DFT results

| Crystal | Case | Functional | Remark | Maxwell-averaged electron ionisation rate coefficient ⟨σv⟩ at Te = 2 eV [m³/s] | Maxwell-averaged electron ionisation rate coefficient ⟨σv⟩ at Te = 3 eV [m³/s] | Maxwell-averaged electron ionisation rate coefficient ⟨σv⟩ at Te = 5 eV [m³/s] | Maxwell-averaged electron ionisation rate coefficient ⟨σv⟩ at Te = 10 eV [m³/s] |
|---|---|---|---|---|---|---|---|
| gaseous MoO3 | name: molybdenum trioxide | binary-encounter-Bethe (BEB) theory on Hartree-Fock orbitals with an ωB97M-V threshold | not checked against measurements; Hartree-Fock's electronic state may differ from DFT's | 6.5e-17 | 7.6e-16 | 6.5e-15 | 4.2e-14 |
| gaseous SnCl2(NH2) | name: amidodichlorotin | binary-encounter-Bethe (BEB) theory on Hartree-Fock orbitals with an ωB97M-V threshold | not checked against measurements | 3e-16 | 2.5e-15 | 1.7e-14 | 8.8e-14 |
| gaseous H2S2 | name: disulfane | binary-encounter-Bethe (BEB) theory on Hartree-Fock orbitals with an ωB97M-V threshold | not checked against measurements | 3.2e-16 | 2.4e-15 | 1.4e-14 | 6.5e-14 |
| gaseous Ru(cod)(CO)3 | name: tricarbonyl(1,5-cyclooctadiene)ruthenium | binary-encounter-Bethe (BEB) theory on Hartree-Fock orbitals with an ωB97M-V threshold | not checked against measurements; Hartree-Fock's electronic state may differ from DFT's | 9.7e-16 | 6.4e-15 | 3.8e-14 | 2e-13 |
| gaseous SeH(NMe2) | name: (dimethylamido)hydridoselenium | binary-encounter-Bethe (BEB) theory on Hartree-Fock orbitals with an ωB97M-V threshold | not checked against measurements | 4.5e-16 | 3.1e-15 | 1.8e-14 | 8.8e-14 |
| gaseous LaCl2(SH) | name: dichloro(sulfanyl)lanthanum | binary-encounter-Bethe (BEB) theory on Hartree-Fock orbitals with an ωB97M-V threshold | not checked against measurements; Hartree-Fock's electronic state may differ from DFT's | 4.5e-16 | 3.8e-15 | 2.4e-14 | 1.2e-13 |
| gaseous AlH(NHtBu) | name: (tert-butylamido)hydridoaluminium | binary-encounter-Bethe (BEB) theory on Hartree-Fock orbitals with an ωB97M-V threshold | not checked against measurements | 8.4e-16 | 4.8e-15 | 2.6e-14 | 1.2e-13 |
| gaseous ZnH(hmds) | name: (bis(trimethylsilyl)amido)hydridozinc | binary-encounter-Bethe (BEB) theory on Hartree-Fock orbitals with an ωB97M-V threshold | not checked against measurements | 5.9e-16 | 4.9e-15 | 3.4e-14 | 1.9e-13 |
| gaseous FeCl2(CO)3 | name: tricarbonyldichloroiron | binary-encounter-Bethe (BEB) theory on Hartree-Fock orbitals with an ωB97M-V threshold | not checked against measurements; Hartree-Fock's electronic state may differ from DFT's; a ground state's spin is unsure | 3.1e-16 | 2.7e-15 | 1.8e-14 | 1e-13 |
| gaseous ScMe3 | name: trimethylscandium | binary-encounter-Bethe (BEB) theory on Hartree-Fock orbitals with an ωB97M-V threshold | not checked against measurements; Hartree-Fock's electronic state may differ from DFT's | 5.7e-16 | 4e-15 | 2.3e-14 | 1.1e-13 |
| gaseous Ga(NMe2) | name: (dimethylamido)gallium | binary-encounter-Bethe (BEB) theory on Hartree-Fock orbitals with an ωB97M-V threshold | not checked against measurements | 7.5e-16 | 4.2e-15 | 2.1e-14 | 8.9e-14 |
| gaseous PbH | name: lead monohydride | binary-encounter-Bethe (BEB) theory on Hartree-Fock orbitals with an ωB97M-V threshold | not checked against measurements; too low, as an outer core shell is left out | 1e-15 | 4.9e-15 | 2e-14 | 6.6e-14 |
| gaseous SiCl4 | name: silicon tetrachloride | binary-encounter-Bethe (BEB) theory on Hartree-Fock orbitals with an ωB97M-V threshold | not checked against measurements | 1.7e-16 | 1.9e-15 | 1.6e-14 | 9.3e-14 |
| gaseous YO(OH) | name: hydroxooxoyttrium | binary-encounter-Bethe (BEB) theory on Hartree-Fock orbitals with an ωB97M-V threshold | not checked against measurements; Hartree-Fock's electronic state may differ from DFT's | 5.5e-16 | 3.4e-15 | 1.7e-14 | 7.2e-14 |
| gaseous InMe2 | name: dimethylindium | binary-encounter-Bethe (BEB) theory on Hartree-Fock orbitals with an ωB97M-V threshold | not checked against measurements | 8.6e-16 | 4.3e-15 | 2e-14 | 8.5e-14 |
| gaseous FeBr(CO)4 | name: bromotetracarbonyliron | binary-encounter-Bethe (BEB) theory on Hartree-Fock orbitals with an ωB97M-V threshold | not checked against measurements; Hartree-Fock's electronic state may differ from DFT's | 3.9e-16 | 2.8e-15 | 1.8e-14 | 9.4e-14 |
| gaseous Ta(NEtMe)2 | name: bis(ethylmethylamido)tantalum | binary-encounter-Bethe (BEB) theory on Hartree-Fock orbitals with an ωB97M-V threshold | not checked against measurements; Hartree-Fock's electronic state may differ from DFT's | 2.5e-15 | 1.1e-14 | 5e-14 | 2.1e-13 |
| gaseous SrBr2 | name: strontium dibromide | binary-encounter-Bethe (BEB) theory on Hartree-Fock orbitals with an ωB97M-V threshold | not checked against measurements | 7.5e-16 | 5.4e-15 | 2.9e-14 | 1.2e-13 |
| gaseous MoF2Cl2 | name: dichlorodifluoromolybdenum | binary-encounter-Bethe (BEB) theory on Hartree-Fock orbitals with an ωB97M-V threshold | not checked against measurements; Hartree-Fock's electronic state may differ from DFT's | 1.8e-16 | 1.6e-15 | 1.1e-14 | 6.7e-14 |
| gaseous Ir(hfac)(CO) | name: carbonyl(hexafluoroacetylacetonato)iridium | binary-encounter-Bethe (BEB) theory on Hartree-Fock orbitals with an ωB97M-V threshold | not checked against measurements; Hartree-Fock's electronic state may differ from DFT's | 4.7e-16 | 3.3e-15 | 2.1e-14 | 1.2e-13 |
| gaseous Ir(MeCp)(cod) | name: (1,5-cyclooctadiene)(methylcyclopentadienyl)iridium | binary-encounter-Bethe (BEB) theory on Hartree-Fock orbitals with an ωB97M-V threshold | not checked against measurements; Hartree-Fock's electronic state may differ from DFT's | 1.7e-15 | 1e-14 | 5.8e-14 | 2.8e-13 |
| gaseous Ru(dmbd)(CO)3 | name: tricarbonyl(2,3-dimethylbutadiene)ruthenium | binary-encounter-Bethe (BEB) theory on Hartree-Fock orbitals with an ωB97M-V threshold | not checked against measurements; Hartree-Fock's electronic state may differ from DFT's | 7e-16 | 4.9e-15 | 3e-14 | 1.6e-13 |
| gaseous AlMe2(CH2SiMe3) | name: dimethyl(trimethylsilylmethyl)aluminium | binary-encounter-Bethe (BEB) theory on Hartree-Fock orbitals with an ωB97M-V threshold | not checked against measurements | 5.2e-16 | 4.4e-15 | 3e-14 | 1.6e-13 |
| gaseous CuH | name: copper monohydride | binary-encounter-Bethe (BEB) theory on Hartree-Fock orbitals with an ωB97M-V threshold | not checked against measurements; Hartree-Fock's electronic state may differ from DFT's | 1.5e-16 | 1.1e-15 | 5.9e-15 | 2.7e-14 |
| gaseous Y(MeCp)3 | name: tris(methylcyclopentadienyl)yttrium | binary-encounter-Bethe (BEB) theory on Hartree-Fock orbitals with an ωB97M-V threshold | not checked against measurements; Hartree-Fock's electronic state may differ from DFT's | 2.5e-15 | 1.4e-14 | 7.2e-14 | 3.3e-13 |
| gaseous LaBr2(NH2) | name: amidodibromolanthanum | binary-encounter-Bethe (BEB) theory on Hartree-Fock orbitals with an ωB97M-V threshold | not checked against measurements; Hartree-Fock's electronic state may differ from DFT's | 6e-16 | 4.7e-15 | 2.8e-14 | 1.3e-13 |
| gaseous Zr(MeCp)2Me | name: methylbis(methylcyclopentadienyl)zirconium | binary-encounter-Bethe (BEB) theory on Hartree-Fock orbitals with an ωB97M-V threshold | not checked against measurements; Hartree-Fock's electronic state may differ from DFT's | 2.6e-15 | 1.3e-14 | 6.1e-14 | 2.7e-13 |
| gaseous Zn(OMe)2 | name: dimethoxozinc | binary-encounter-Bethe (BEB) theory on Hartree-Fock orbitals with an ωB97M-V threshold | not checked against measurements | 2.4e-16 | 1.9e-15 | 1.3e-14 | 7e-14 |
| gaseous AsCl2(NCO) | name: dichloro(isocyanato)arsine | binary-encounter-Bethe (BEB) theory on Hartree-Fock orbitals with an ωB97M-V threshold | not checked against measurements | 1.6e-16 | 1.7e-15 | 1.3e-14 | 7.9e-14 |
| gaseous AlMe2(Me-amd) | name: (N,N'-dimethylacetamidinato)dimethylaluminium | binary-encounter-Bethe (BEB) theory on Hartree-Fock orbitals with an ωB97M-V threshold | not checked against measurements | 6.7e-16 | 4.8e-15 | 3e-14 | 1.5e-13 |
| gaseous Mo(O2CH) | name: (formato)molybdenum | binary-encounter-Bethe (BEB) theory on Hartree-Fock orbitals with an ωB97M-V threshold | not checked against measurements; Hartree-Fock's electronic state may differ from DFT's | 5.1e-16 | 3e-15 | 1.6e-14 | 7.1e-14 |
| gaseous MnCl | name: manganese monochloride | binary-encounter-Bethe (BEB) theory on Hartree-Fock orbitals with an ωB97M-V threshold | not checked against measurements; Hartree-Fock's electronic state may differ from DFT's | 4.9e-16 | 2.9e-15 | 1.5e-14 | 6.2e-14 |